{"compound": "Li₂Na₅Te₂", "space_group": "P4/nmm", "method": "r²SCAN", "transparency bandwidth above the lowest plasmon energy [eV]": 1.73, "width of the spectral range with hyperbolic behavior [eV]": 0.47, "CIELAB chroma": 52, "CIE L*": 48, "CIE a*": 30, "CIELAB b*": 43}
{"compound": "Cu₃Cs₇As₂", "space_group": "P-3m1", "method": "r²SCAN", "remark": "the magnetic order is undecided", "net magnetization [Bohr magnetons per atom]": 0.09}
{"compound": "Be3MnS4", "space_group": "I-42m", "method": "r²SCAN", "density [g/cc]": 2.71, "energy above the lowest-energy combination of other phases [meV atom⁻¹]": 61, "energy of cohesion [eV per atom]": 4.44}
{"compound": "Cd₃MgBa₂As₄", "space_group": "P-4m2", "method": "HSE06+D3", "theoretical VBM–CBM gap [eV]": 0.48}